r²SCAN+rVV10 gives NiSn17Se36 [P-3m1] a formation energy from the elements of -0.43 eV/atom.
HSE06+D3 gives Nb2O13Se2Te [C2] a formation energy from the elements of -1.42 eV/atom.
r2SCAN gives Al3Ba [I-4m2] a formation energy from the elements of -0.25 eV/atom.
r²SCAN+U gives Ba2MnFeO6 [Amm2] a formation energy from the elements of -2.33 eV/atom.
HSE06 gives ordered BeTe0.5Se0.5 [Pna21] a formation energy from the elements of -0.69 eV/atom.
r2SCAN gives Na2O6SiTe [R3] a formation energy from the elements of -1.97 eV/atom.
r²SCAN+rVV10 gives BSc3Te [Pm-3m] a formation energy from the elements of -0.67 eV/atom.
r2SCAN predicts that TiNb4Ge3 [I4/mcm] has a formation energy from the elements of -0.58 eV/atom.
optB86b-vdW predicts that Cd2GeI6 [R-3m] has a formation energy from the elements of -0.49 eV/atom.
HSE06+D3 gives MoNb2O13Se2 [C2] a formation energy from the elements of -1.63 eV/atom.
r2SCAN gives AcGaO3 [R-3c] a formation energy from the elements of -2.96 eV/atom.
r2SCAN predicts that Cu2Li2Lu2P3 [R-3m] has a formation energy from the elements of -1.00 eV/atom.
r2SCAN gives As2BaO6Sn [R-3m] a formation energy from the elements of -1.92 eV/atom.
r2SCAN predicts that BiBr2O2Y [P21/m] has a formation energy from the elements of -2.25 eV/atom.
r2SCAN gives AlLiO4Ti [Imma] a formation energy from the elements of -3.09 eV/atom.
r2SCAN gives NbVF6 [P-1] a formation energy from the elements of -3.20 eV/atom.